Computed values

- monoclinic β-Ga$_{2}$O$_{3}$ (C2/m) with 4.17% of the Ga atoms replaced by Mo (1.6×10²¹ cm⁻³), periodic array of neutral dopants, site beside 6 O, at the undoped r2SCAN lattice, site symmetry m: r2SCAN meta-GGA (remark: not checked against measurements) mean bond distance between the molybdenum atom and its first neighbours 2.095 Å, length of the shortest bond to molybdenum 2.060 Å, max. Mo NN distance 2.134 Å, displacement of the Mo atom from its ideal lattice site 0.03 Å, magnetic moment per dopant atom 3 Bohr magnetons, ⟨d$_{NN}$⟩ of the replaced atom in the pure host 1.998 Å